Simulation summary

PET-OMat-S (machine-learned potential) predicts that PbGe4Se2Te3 (space group I4mm) has an atomic volume of 29 Å³ per atom.

DFT (r2SCAN) predicts that Ru5Ir intermetallic (space group R32) (uniaxially strained by -1% along [11-20]) has a cell parameter a of 4.699 angstrom, a lattice parameter c of 12.88 angstrom, a density of 14.21 g cm⁻³, a mean distance to the closest neighbouring atom of 2.650 angstrom, a shortest bond length from Ru to its first coordination sphere of 2.648 angstrom and a distance from ruthenium to the furthest atom in its first coordination sphere of 2.724 angstrom.